- Li/GaAs(001): r²SCAN with HSE06 band edges (remark: this method failed a lab check: a barrier's change between two contacts on one III–V crystal; this method failed a lab check: a barrier's change between two nitrides or other such compounds on Si or Ge) n-type Schottky barrier height 0.00 eV, p-type Schottky barrier height 1.22 eV
- L21 Co2FeAl(100) on top of rhombohedral NaLuS2(10-14): r²SCAN+rVV10 with HSE06 band edges (remark: this method failed a lab check: a barrier's change between two metals on one substrate) n-type Schottky barrier height 0.77 eV, p-type Schottky barrier height 2.48 eV